Simulation summary

Task: estimate the DFT (r2SCAN) result for FrSeO2F (P21/m).
Answer: average volume per atom 24.2 A^3/atom

Q: What does DFT (r2SCAN) give for TiNi6Ga (P4/mmm)?
A: The bulk modulus B is 210 GPa.

Task: estimate the DFT (r2SCAN) result for BaCuScSeS2 (Cmcm).
Answer: number of 5p electrons per barium atom in filled states 6.0, normalized first moment of the occupied Ba 5p projected density of states about the VBM -13.22 eV, number of 3d electrons per copper atom in filled states 9.7, normalized first moment of the occupied Cu 3d projected density of states about the VBM -2.17 eV, number of 3d electrons per scandium atom in filled states 1.7 and number of 4p electrons per selenium atom in filled states 5.0

Q: What does r2SCAN+rVV10 give for RuTe8Cl2 (C2/c)?
A: The average Ru Bader charge is -0.08 e, the average Te Bader charge is 0.18 e and the average Cl Bader charge is -0.67 e.